[r²SCAN+rVV10] KF·4H2O (P21/c): average Bader volume of K = 20.9 Å3, average Bader volume of O = 22.0 Å3, average Bader volume of H = 1.9 Å3, average Bader volume of F = 15.3 Å3